DFT results

hexagonal BaCu in P6$_3$/mmc, spin-orbit: if heavy by r²SCAN => ω$_{log}$ (r2SCAN, with any SOC correction) 8.5 meV, λ⟨ω²⟩ 20 meV²
trigonal NiW$_2$Se$_4$Cl$_2$ in P$\bar{3}$m1 by r2SCAN+rVV10 => incompressibility 45 GPa
Mg3NiO4 in R-3m by r2SCAN+U+rVV10 (remark: the magnetic order is undecided) => maximum local magnetic moment 1.69 μB, magnetization 0.32 T, ferromagnetic stabilization energy relative to the lowest competing magnetic order 0.0 meV per magnetic atom
monoclinic Ba$_2$Au$_2$Sn$_{15}$ in C2/m by r²SCAN => calculated density 6.03 g/cm3, cohesive energy of the solid 3.36 eV atom⁻¹, density of states at the Fermi level 0.231 per eV per atom
orthorhombic PbCdSiSe$_4$ in Fdd2, temperature: 300 by Boltzmann equation in r2SCAN+rVV10 => directionally averaged lattice thermal conductivity κ$_L$ at 300 K from the r2SCAN phonon BTE 0.44 W/m-K, lattice thermal conductivity along the least conductive direction at 300 K (BTE, r2SCAN) 0.40 W/m-K, κ$_L$ anisotropy (max/min) at 300 K from the r²SCAN phonon BTE 1.30, mean relative phonon linewidth at 300 K (dispersion-corrected r2SCAN) 4.9 %, relative coherence contribution to the lattice thermal conductivity at 300 K (dispersion-corrected r2SCAN) 38 %
orthorhombic arsenic pentaselenide (As$_2$Se$_5$) in Ama2 by at 0 K, r2SCAN+rVV10 => maximum r$_{ij}$^S 8.66 pm/V, largest n³r at constant strain 161.0 pm/V, n³r^S/ε in the optimum orientation (ε ∥ applied field) 16.45 pm/V
orthorhombic K$_3$TeSe$_2$Cl in Amm2 by r2SCAN+rVV10 => theoretical E$_g$^dir 1.23 eV
TlGaO2 in P212121 by r2SCAN+rVV10 => enthalpy of formation -1.6 eV atom⁻¹
triclinic YBi$_7$Au$_4$O$_{18}$ in P1 by Meep, on r2SCAN with the gap of HSE06 => flat-lens zone efficiency at λ = 633 nm 62 %
trigonal ScIn$_7$N$_8$ in P3m1 by r2SCAN+rVV10 => mean atomic volume 15 Å3/atom
tetragonal Ca$_5$Ge$_3$ in I4/mcm by GGA-PBEsol => incompressibility 41 GPa
TlAuGeTe3 in I422, (100) surface by r²SCAN => surface formation energy 0.1 J/m²
tetragonal Mg$_3$Zr$_2$ in I4/mmm by r²SCAN => theoretical bandgap energy 0.0 eV
trigonal Y2MgCS2 in P-3m1, (01-12) surface plane by r²SCAN => VBM depth below vacuum 4.1 eV
rutile SnO2 in P42/mnm by HSE => theoretical E$_g$^dir 2.82 eV; vs measured: band gap = 3.59 eV (rutile, direct forbidden)
rhombohedral ZnNiO$_2$ in R$\bar{3}$m by r2SCAN+U => maximum local magnetic moment 1.69 μB, magnetization 0.00 T, ferromagnetic stabilization energy relative to the lowest competing magnetic order -6 meV per magnetic atom